Task: estimate the r2SCAN result for MgLaCuAs2 (space group No. 156).
Answer: reciprocal of the direction-averaged inverse hole effective mass 0.342 m_e

Task: estimate the LDA result for a Cd3HgTe4(11-20) slab (space group No. 156) (11.5 Å slab).
Answer: electron affinity 4.42 eV

Task: estimate the PET-OMat-S (machine-learned potential) result for a neutral Si vacancy defect (Vac_Si) (site 4 of 8) in Hf2TiNbSi8 (space group No. 6) (24-atom supercell, referenced to the pure elements).
Answer: formation energy E_f 1.32 eV

Q: What does PBEsol give for Ga substituting for Al (Ga_Al) in MgLa3Al2 (space group No. 123) (substituted fraction x = 1/8)?
A: The substitutional energy is -0.42 eV.

Q: What does r2SCAN give for an orthorhombic CaNbO3(100) slab (11.3 Å slab)?
A: The surface formation energy is 1.43 J/m².

Q: What does r2SCAN give for BaAgZn2 (space group No. 160)?
A: The heat of formation is -0.21 eV/atom.

Task: estimate the SOGGA result for Na2CuAs (space group No. 63).
Answer: volume 20.4 A^3/atom

Q: What does r2SCAN give for a delafossite YCuO2(10-10) slab (space group No. 166) (6.1 Å slab) (remark: doubtful: it includes the strain energy of another functional's geometry)?
A: The surface formation energy is 1.75 J/m².